crystal; symmetry; case; functional; substitution energy [eV]
Ru2Al3; I4/mmm; Cr substituting for Ru, 1 in 10; r²SCAN; 1.3